First-principles data

crystal, theory, remark, base-10 logarithm of the forward reaction rate constant in s⁻¹ at 200 °C, base-10 logarithm of the forward reaction rate constant in s⁻¹ at 300 °C, base-10 logarithm of the forward reaction rate constant in s⁻¹ at 400 °C, "log10 of the reverse rate constant in s⁻¹ at 300 °C, per site at unit coverages", log10 of the reaction probability per incident gas molecule at 300 °C
the reaction cyclo[CH(CH2CH3)CH2CH2CH2CH2CH2]* → cyclo[C(CH2CH3)CH2CH2CH2CH2CH2]* + H* on Mo(321), harmonic transition-state theory on rev-vdW-DF2, this method missed its lab check on barriers, 6.2, 7.4, 8.2, 2.2, -1.6